{"formula": "N on O's site in amorphous In2O3", "case": "at an O site originally bonded to In at 2.09 Å, In at 2.10 Å, In at 2.17 Å", "xc": "DFT-r2SCAN", "remark": "a learned potential made the glass; not checked against measurements, and a related check on crystals missed; one site in one model; in a larger cell the conduction band may take its electrons", "energy of reaction of ½N2 with the oxygen vacancy of charge 0 to give a filled site of charge -1 (Fermi level at the bottom of the conduction band, negative if energetically favourable) [eV]": 1.17, "energy of reaction of ½N2 with the oxygen vacancy of charge +2 to give a filled site of charge -1 (Fermi level at the bottom of the conduction band, negative if energetically favourable) [eV]": 2.28}
{"formula": "Si", "case": "interstitial yttrium atom (Y_i), ground-state structure at each charge state q", "xc": "DFT-HSE06", "lowest eigenvalue of the elastic dipole tensor in charge state +2, with the Fermi level at the VBM (positive for lattice expansion) [eV]": 15.1, "intermediate principal value of the elastic dipole tensor (positive = expansive) for charge state +2, Fermi level at the VBM [eV]": 15.7, "P1 in the +2 charge state for EF = Ev (elastic dipole principal values ordered P1 ≥ P2 ≥ P3, positive for dilatation of the crystal) [eV]": 15.7}
{"formula": "an isolated pair of neutral C and Ne atoms", "case": "lowest electronic state found, relative to the separate atoms", "xc": "scalar-relativistic ωB97M-V", "remark": "not checked against measurements", "pair interaction energy at an interatomic distance of 0.07 Å [eV]": 7917.2, "pair interaction energy at an interatomic distance of 0.1 Å [eV]": 4736.5, "pair interaction energy at an interatomic distance of 0.125 Å [eV]": 3330.2, "pair interaction energy at an interatomic distance of 0.15 Å [eV]": 2445.8, "pair interaction energy at an interatomic distance of 0.2 Å [eV]": 1451.9, "pair interaction energy at an interatomic distance of 0.25 Å [eV]": 953.7}
{"formula": "Ag substituting for Ta in amorphous Cu50Ta50", "case": "site-averaged", "xc": "RPBE on r²SCAN geometries", "remark": "not checked against measurements; a learned potential made the glass; only 2 sites gave a value; sites were chosen for an easy hop of the host's atom", "attractive interaction energy with a neighbouring Ta vacancy (negative if repulsive) [eV]": 0.20, "energy barrier for hopping into an adjacent Ta vacancy [eV]": 0.27}
{"formula": "anatase-type TiO2 containing 1 oxygen vacancy and 1 Ti-site Ba for every 12 formula units", "case": "lowest-energy configuration found, zero stress, space group P1, axes of the ideal anatase cell with a ≤ b", "xc": "PBEsol on r²SCAN+rVV10 geometries", "remark": "this method missed its lab check; the anatase cell is partly reconstructed", "a-axis high-frequency permittivity ε∞": 5.97, "ε∞ (E ∥ b)": 6.25, "cc component of the high-frequency dielectric tensor ε∞": 5.68}
{"formula": "crystalline AlF3", "sg": "R-3c", "case": "etch reaction AlF3(s) + CH3CN(g) → AlF3(CH3CN)(g)", "xc": "HSE06-D3(BJ)//r²SCAN+rVV10", "remark": "only r2SCAN+rVV10 has a lab check's verdict", "overall reaction energy per atom removed [eV]": 1.70}
{"formula": "transition state in the aqueous cleavage of the Si-O bond of SiH3-OSiH3 (a cluster model of hydrogen silsesquioxane) by H3PO4", "case": "3 further explicit waters, etchant at 1 mol/L, direct path with no adduct; at this point: Si-O forms, Si-O breaks and 3 H transfers", "xc": "B3LYP-D4/C-PCM", "Si–O distance to the leaving group [Å]": 1.797, "imaginary frequency (absolute value) [cm-1]": 593, "forming Si–O bond distance [Å]": 2.023, "forming bond–leaving group bond angle [degrees]": 175}
{"formula": "a-HfO2 between two TiN(001) contacts", "case": "model's 16 Hf atoms bonded to seven O in the amorphous HfO2 in a stack", "xc": "PBEsol on r²SCAN geometries", "remark": "atoms' shifts narrowly missed their lab check; one small model of the interface; the stack has a lower, rebuilt form; the shift's zero is unsure by a few tenths of an eV; the frozen core made Hf's shifts 21% too large in test molecules", "average initial-state Hf 4f core-level shift relative to the mean line in amorphous HfO2 3 to 5.5 Å from the metal [eV]": 0.25, "minimum Hf 4f initial-state CLS with respect to the average line position 3–5.5 Å from the metal in a-HfO2 [eV]": -0.24, "maximum initial-state Hf 4f core-level shift relative to the mean line in amorphous HfO2 3 to 5.5 Å from the metal [eV]": 0.63}
{"formula": "SiH3F* → SiH3* + F* on the Si-terminated NiSi2(111) surface", "xc": "RPBE//rev-vdW-DF2", "forward barrier Ea,fwd, referenced to the adsorbed reactant [eV]": 1.11, "Ea,app (from the gas-phase reactant) [eV]": 1.21}
{"formula": "non-crystalline Ta2O5 with 4.7 surface OH groups per square nanometer", "case": "reaction Ru(tmm)(CO)3 → Ru(tmm)(CO)2* + CO (Ru(tmm)(CO)3 = tricarbonyl(trimethylenemethane)ruthenium) at a full inhibitor layer of butanethiol (bound by BuSH + OH* → C4H9S* + H2O; 3.1 per nm²), less one molecule per cell,, 10 Pa gas pressure, 1.27 nm² cell", "xc": "transition-state theory on rev-vdW-DF2//r²SCAN+rVV10", "remark": "not checked against measurements; an unconfirmed saddle; one patch of a glass that a learned potential made; the slab has a lower form; with estimated vibrations", "log₁₀ of the net reaction rate per surface site (s⁻¹) at 150 °C, side reactions ignored": -16.7, "log₁₀ of the net reaction rate per surface site (s⁻¹) at 250 °C, side reactions ignored": -13.7, "log₁₀ of the net reaction rate per surface site (s⁻¹) at 350 °C, side reactions ignored": -11.6}
{"formula": "single Ru adatom at a type-A step edge (square microfacet) of Ru(0001) with every third edge atom replaced by Al", "xc": "transition-state theory on RPBE with PBEsol's prefactor", "remark": "the same calculation in r2SCAN+rVV10 missed its lab check on barriers; the added element's arrangement is assumed", "Γ_hop per path for step descent at 25 °C [s⁻¹]": 0.00086, "Γ_hop per path for step descent at 100 °C [s⁻¹]": 1.1, "Γ_hop per path for step descent at 250 °C [s⁻¹]": 3900, "Γ_hop per path for step descent at 400 °C [s⁻¹]": 350000}
{"formula": "gas-phase reaction TeCl(SMe) → TeCl + SMe", "xc": "ωB97M(2)//PBE0-D3(BJ)", "remark": "not checked against measurements; spin-orbit coupling is treated only roughly", "BDE_298 [kJ mol⁻¹]": 217.3}
{"formula": "cubic (zinc blende) GaN with 12.5 cation% substitutional Be and compensating N vacancies (4.17% of N sites)", "case": "no applied stress, one SQS realization with cell contents Ga42Be6N46", "xc": "DFT (LDA)", "remark": "not checked against measurements", "cell parameter a [Å]": 4.416}
{"formula": "a-SiO2/a-InGaZnO4 stack (model 2)", "case": "Si atom (bonded to 4 O at 1.59 to 1.63 Å; 6.2 Å into the amorphous SiO2 from the interface) in a stack", "xc": "r²SCAN ΔSCF on HSE06 geometries", "remark": "atoms' shifts narrowly missed their lab check; one small model of the interface; the frozen core made Si's shifts 12% too large in test molecules", "ΔBE(Si 2p) vs. the amorphous SiO2 interior mean [eV]": -0.28}
{"formula": "elementary step CH3CH2C(O)CHCHCHCHCH* + * → CH3CH2C(O)CHCHCCHCH* + H* on Mo(110)", "xc": "harmonic transition-state theory on r²SCAN+rVV10//rev-vdW-DF2", "remark": "the same calculation in rev-vdW-DF2 missed its lab check on barriers", "lg(k_fwd/s⁻¹) at 200 °C": 9.9, "lg(k_fwd/s⁻¹) at 300 °C": 10.5, "lg(k_fwd/s⁻¹) at 400 °C": 11.0, "log10 of the reverse reaction rate per site in s⁻¹ at unit coverages and 300 °C": 4.8}
{"formula": "the reaction SiClN(C(CH3)(NCH3))(CH3)* → Me-amd* + SiCl* on Ni-terminated δ-Ni2Si(100) (axes b < a < c)", "case": "Me-amd: N,N'-dimethylacetamidinate", "xc": "optB88-vdW//rev-vdW-DF2", "remark": "the same calculation in rev-vdW-DF2 missed its lab check", "forward barrier Ea,fwd, referenced to the adsorbed reactant [eV]": 0.59}
{"formula": "gaseous AsMe2(SMe)", "case": "name: (methanethiolato)dimethylarsine", "xc": "ωB97M-V//ωB97X-D3(BJ)", "ΔE for cation relaxation from the neutral equilibrium structure [eV]": -0.52}
{"formula": "RhSi", "sg": "Pnma", "case": "axes b < a < c", "xc": "r²SCAN + Boltzmann transport with electron-phonon scattering", "remark": "this method missed its lab check on Hall coefficients for a constant mean free path; so anisotropic that a polycrystal's value can lie far from the mean", "ordinary low-field Hall coefficient RH for B ∥ a at 295 K (negative for electrons) [×10⁻¹⁰ m³/C]": -0.748, "low-field ordinary Hall constant at 295 K for a field applied along the b direction (positive if hole-like) [×10⁻¹⁰ m³/C]": 6.62, "low-field ordinary Hall coefficient RH at 295 K for B ∥ c [×10⁻¹⁰ m³/C]": 5.31, "ordinary ⟨RH⟩ (295 K, B → 0, orientation average) [×10⁻¹⁰ m³/C]": 3.73, "phonon-limited Hall mobility at 295 K from direction-averaged transport coefficients [cm²/Vs]": 7.5}
{"formula": "Ge", "case": "substitutional phosphorus atom next to a substitutional phosphorus atom (P_Ge–P_Ge), ground-state structure at each charge state q", "xc": "DD-r²SCAN", "remark": "the pair may not be bound", "relaxation volume in charge state +1 with the Fermi level at the valence band maximum [Å^3]": -3.1, "relaxation volume of the defect with charge +1, electron chemical potential at the CBM [Å^3]": 4.6, "rate of change of the formation energy with equibiaxial tensile strain in (001), charge +1, Fermi level at the top of the valence band [meV/%]": 19, "minimum ∂E_form/∂ε over orientations, uniaxial tension along [110] with lateral relaxation, charge state +1, Fermi level at Ev [meV/%]": -28, "upper limit over orientations of the formation energy vs. tensile strain slope, uniaxial stress along [110], charge +1, Fermi energy at the valence band edge [meV/%]": 46}
{"formula": "AlN", "case": "lithium on the aluminum site (Li_Al), ground-state structure at each charge state q", "xc": "DD-r²SCAN", "remark": "not checked against measurements", "acceptor ionization energy (0/−) [eV]": 1.61, "linear pressure coefficient of ε(0/-1) − E_VBM [meV/GPa]": -5, "shift per unit pressure of the (0/-1) trap depth measured from the conduction band edge, EC − ET [meV/GPa]": 49}
{"formula": "antipolar orthorhombic (Pbca) ZrO2 with Ge on 6.25% of the cation sites", "case": "clamped to the polar phase's (001) plane at -2% biaxial strain, in its own lowest orientation, one quasi-random Zr30Ge2O64 cell", "xc": "DFT (LDA)", "remark": "not checked against measurements", "shortest pseudocubic lattice parameter [Å]": 4.898, "second-longest pseudocubic lattice parameter [Å]": 5.070, "length of the longest pseudocubic cell edge [Å]": 5.123}
{"formula": "GaN", "case": "niobium on the gallium site (Nb_Ga), total spin moment of 1 μB in the +1 charge state and 2 μB in the 0 charge state", "xc": "DFT-HSE06", "remark": "such values missed their lab check", "ΔE_rel at q = +1, initial geometry q = 0 [eV]": 0.64, "Huang–Rhys factor on the q = +1 potential energy surface, starting from the q = 0 structure": 12, "ħω_eff, charge state q = +1, along the +1/0 configuration coordinate [meV]": 49, "ΔE_rel at q = 0, initial geometry q = +1 [eV]": 0.61, "Huang–Rhys factor on the q = 0 potential energy surface, starting from the q = +1 structure": 12, "ħω_eff, charge state q = 0, along the +1/0 configuration coordinate [meV]": 46}
{"formula": "Ruddlesden-Popper-type Sr3Hf2O7", "case": "(001) film, -2% epitaxial strain, C2/c phase, ideal RP cell axes, a ≤ b", "xc": "DFT (LDA)", "remark": "not checked against measurements", "lattice parameter along the a axis [Å]": 3.964, "cell parameter along the b axis [Å]": 3.964, "lattice parameter c [Å]": 21.098, "cell volume divided by the number of formula units [Å^3]": 165.72, "mean interoctahedral B–X–B bond angle [degrees]": 156.2, "maximum deviation from 90° of the angles between lattice vectors [degrees]": 0.3}
{"formula": "the second transition state in the aqueous cleavage of the Si-N bond of Si(NH2)F2-NHSiH3 (a cluster model of silicon nitride) by H3PO4", "case": "3 further explicit waters, etchant at 1 mol/L, associative path; at this point: Si-O forms", "xc": "ωB97M-V/SMD//B3LYP-D4", "Si-N Wiberg bond order (bond to the leaving group)": 0.72, "IAO partial charge of the central Si [e]": 1.89, "q_IAO(leaving N) [e]": -1.18, "Si-O Wiberg bond order (forming bond)": 0.09}